Calculated properties

Calculations on the (11-20) surface of MgSc2Hf [R-3m] (11.1 Å film) with r²SCAN yield an average distance from each atom to its closest neighbor of 3.061 Å, a separation of the film's two opposite outermost atomic planes of 9.637 Å and a shortest nearest-neighbor distance of 2.959 Å.